DFT results

Ge, nearest-neighbor As(Ge)–Si(Ge) pair, at the measured lattice, charge +1, C3v symmetry, local vibrational mode: the highest of 2, 2-fold degenerate by DFT (r2SCAN) -> harmonic wavenumber 385 cm-1, harmonic wavenumber (64-site cell, one k-point) 386 cm-1, harmonic wavenumber (³⁰Si in place of ²⁸Si at the defect's Si) 375 cm-1
gas-phase dissociation Ti(CH2Ph)Cl3 → Ti(CH2Ph)Cl2 + Cl by ωB97M-V//ωB97X-D3(BJ) (remark: not checked against measurements) -> bond dissociation energy at 0 K 3.71 eV
SiH(CH3)3(a) → Si(CH3)3(a) + H(a) on the Mo(110) surface with a preadsorbed iodine density of 5.3 atoms/nm², 1.12 nm² cell by harmonic transition-state theory on RPBE//rev-vdW-DF2 (remark: any barrier to entering the layer is left out; may be too fast, as any rise to the separated fragments isn't counted) -> log10 of the reaction probability per collision from the gas (300 °C, if the layer doesn't block it) -22.1
H_i defect in amorphous In-Sn oxide, cation ratio In:Sn = 5:1, 155-atom sample no. 3, Fermi level at the conduction band minimum, against ½H2 by HISS (remark: a learned potential made the glass; not checked against measurements; includes a lasting rearrangement of the glass) -> formation energy at the most stable site (charge -1, as a hydroxyl beside two trapped electrons) -0.65 eV
Al2SbAs (space group P-4m2), Fe on Al's site, an ordered alloy by r²SCAN+rVV10 with HSE06 band edges (remark: spin-orbit coupling matters here, and is left out; less sure for a partly filled d or f shell; this method missed its lab check) -> transition level above valence band (0/-1) 0.87 eV, transition level below conduction band (0/-1) 0.46 eV
dangling bond on a Ge atom back-bonded to three O atoms near the interface between nitrided GeO2 and Ge(001), 5.1 Å into the amorphous GeO2 from interface 1, total charge 0, reaction: Ge• + HF → Ge-F + H by hybrid DFT (HSE06) (remark: one path at one site in one model; an end point may not be fully relaxed; not checked against measurements) -> reaction energy from separated reactants to separated products 0.68 eV
V_O–F complex near the a-ZrO2/a-Al2O3 interface, 1.8 Å into the amorphous ZrO2 from interface 1 by DFT (r2SCAN) (remark: one site in one model; a lower structure may be missing; not checked against measurements) -> binding energy (positive if bound) relative to a free F atom (Fermi level at the VBM of amorphous ZrO2) 2.90 eV, binding energy (positive if bound) relative to a free F atom (Fermi level at mid-gap of amorphous ZrO2) 4.90 eV
the sublimation 1/3 Sn3(Me)6S3(s) → SnC2H6S(g), molecular crystal, space group P21/c, 8 formula units per primitive cell by r²SCAN-D4//rev-vdW-DF2 (remark: the same calculation in rev-vdW-DF2 missed its lab check on differences between like compounds) -> sublimation enthalpy at 298 K 210.2 kJ/mol
CH3* on Al-terminated RuAl(100) at a preadsorbed EtCp coverage of 2.5 nm⁻², 1.61 nm² cell by r²SCAN+rVV10//rev-vdW-DF2 (remark: the same calculation in rev-vdW-DF2 missed its lab check on clean surfaces; the layer rearranges into a higher form than its reference, and a lower one may exist; the search may have missed a lower arrangement of the layer; the clean surface's cell may differ in width) -> change in adsorption energy from the clean surface (positive if weaker) 0.43 eV
clean Ru(0001), band of the symmetric Ru-C stretch of CH3 bonded to three Ru (one mode per cell) at the reacting site after the step OMe* → O* + CH3* (earlier: OMe is adsorbed alone), 1.0 nm² cell by r²SCAN+rVV10 (remark: such values missed their lab check in r2SCAN+rVV10; the product may have lower forms) -> harmonic wavenumber 388 cm-1, harmonic wavenumber with D in place of H 363 cm-1
rhombohedral LaAlO3 (space group R-3c), nearest-neighbor Hf(Al)–V(La) pair, in its lowest form at each charge by HSEsol (remark: rough, as the host's stress is far from linear; the supercell may bias an open shell's anisotropy; not checked against measurements) -> slope of the formation energy with tensile biaxial strain in the (001) plane (charge -1, Fermi level at the valence band top) -207 meV/%, slope of the formation energy with tensile strain under uniaxial stress along [100] (charge -1, Fermi level at the valence band top, minimum over orientations) -184 meV/%, slope of the formation energy with tensile strain under uniaxial stress along [100] (charge -1, Fermi level at the valence band top, maximum over orientations) 41 meV/%
amorphous InGaZnO4 (cooled at 3 K/ps), O atom (bonded to 1 In and 3 Zn; 3.44 Å from the defect) at interstitial H (charge +1; as a hydroxyl; nearest metals Ga at 2.3 Å, Ga at 2.6 Å, In at 2.8 Å, Zn at 2.9 Å and In at 3.0 Å) by LAK on r²SCAN geometries (remark: such values missed their lab check; a learned potential made the glass; includes a lasting rearrangement of the glass) -> quadrupole coupling C_Q of ¹⁷O -2.16 MHz
I elimination from adsorbed SiF2I to adsorbed SiF2 on Si-terminated ZrSi2(021) (lattice axes c < a < b) by RPBE//rev-vdW-DF2 -> activation barrier from the adsorbed reactant 0.38 eV
amorphous indium gallium zinc oxide with an atomic ratio of In:Ga:Zn = 1:4:1, Zn atom (bonded to 5 O; 3.80 Å from the defect) at interstitial H (charge +1; as a hydroxyl; nearest metals Zn at 2.5 Å, Ga at 2.5 Å, Ga at 2.6 Å, Zn at 2.6 Å and Ga at 2.7 Å) by HSE06 on r²SCAN geometries (remark: such values missed their lab check; a learned potential made the glass; the sign means little, as η is near 1) -> quadrupole coupling C_Q of ⁶⁷Zn 10.9 MHz
TiB2 (space group P6/mmm), Sn(B) center by DFT (r2SCAN) -> Bader charge of Sn -0.46 e, magnetic moment of Sn 0 μB, relaxation volume 20.2 Å³, shortest Sn-B distance 2.04 Å, shortest Sn-Ti distance 2.53 Å
IrAl (space group Pm-3m), vacancy-mediated Co diffusion, on Ir's site, paired with a vacancy of Ir by DFT (r2SCAN) -> Bader charge of Co (in the lowest state) -0.88 e, magnetic moment of Co (in the lowest state) 1.40 μB, relaxation volume (in the lowest state) -7.9 Å³, shortest Co-Al distance (in the lowest state) 2.52 Å, shortest Co-Ir distance (in the lowest state) 2.99 Å
InP(110) (clean surface), reaction Bi(CH3)3(g) → Bi(CH3)2* + CH3* (dissociative adsorption; Bi(CH3)2 goes to the P atom and CH3 to the In atom) at two bonded surface atoms (bare In and bare P), 1.47 nm² cell by r²SCAN+rVV10 (remark: so low a frequency is only rough) -> lower bound on the transition state's imaginary frequency 126 cm-1
decomposition of surface-bound Ta(CH3)3Cl2 to surface-bound Ta(CH3)3Cl and Cl on Al-terminated Al3Ta(110) bearing an Cl precoverage of 7.2 per nm², 1.4 nm² cell by harmonic transition-state theory on optB88-vdW//rev-vdW-DF2 (remark: the same calculation in rev-vdW-DF2 missed its lab check on clean surfaces' barriers; the layer has a lower arrangement that the search missed; the barrier may be far too high, as the path may not begin at the reactant's lowest pose; the surface itself rearranges; counts from the reactant's rearranged layer; may include a further rebuilding of the surface; only an estimate, as no saddle converged; may be too fast, as any rise to the separated fragments isn't counted) -> log10 of the reaction probability per collision from the gas (300 °C, if the layer doesn't block it) -11.6
Cu (space group Fm-3m), ordered alloy with Os on 1 of 16 Cu sites, neutral Cu15Os cell of symmetry Im-3m, in tension along [110], other stresses relaxed by DFT (r2SCAN) (remark: run without spin, though a magnetic state lies lower at the highest stress) -> true tensile stress (at 10% tensile strain) 3.40 GPa
perovskite PbTiO3:Zr (4 Zr_Ti per 8 f.u.), one quasi-random cell, stress-free, space group Cc, pseudocubic axes a ≤ b ≤ c by DFT (LDA) (remark: the same calculation in PBEsol on the r2SCAN+rVV10 structure missed its lab check) -> optical permittivity along a 6.92, optical permittivity along b 6.83, optical permittivity along c 6.83
P substituting for Si at the coincidence interface of tetragonal WSi2(110) with Ti-terminated TiN(111), substituting on the most open Si site, one solute atom per 0.71 nm², matched at 4:9 surface cells, rotated by 0.2°, TiN strained by 1.2% and 0.4% by DFT (r2SCAN) (remark: not checked against measurements; an idealized interface, with no sites tried inside the TiN) -> segregation energy from a substitutional site in bulk WSi2 (negative if bound) -0.28 eV
amorphous gallium zinc oxide with an atomic Ga:Zn ratio of 2:1, O atom (bonded to 4 Zn at 1.89 to 2.07 Å), defect-free, quenched sample 7 by DFT (r2SCAN) (remark: such values missed their lab check; a learned potential made the glass) -> quadrupole coupling C_Q of ¹⁷O -3.57 MHz, field-gradient asymmetry η 0.64
cyclo[CH2CH2CH2CHCH]* → cyclo[CH2CH2CHCHCH]* + H* on Hf/N-terminated HfN(100) by rev-vdW-DF2 (remark: this method missed its lab check) -> activation barrier from the adsorbed reactant 0.81 eV, energy of the transition state relative to the gas-phase reactant -0.30 eV
cubic diamond (C), nearest-neighbor As(C)–C(i) pair, charge 0, spin 1/2, about Cs symmetry, nucleus: C with 3 C at 1.40 to 1.45 Å and 1 As at 1.81 Å, 1.4 Å from the atom with the most spin by PBEsol on HSE06 geometries (remark: its atoms moved far from the named sites) -> isotropic ¹³C hyperfine coupling a -21.3 MHz, axial ¹³C hyperfine coupling b (A∥ = a + 2b) -1.60 MHz, net spin on the atom (in its Voronoi cell) 0.007 electrons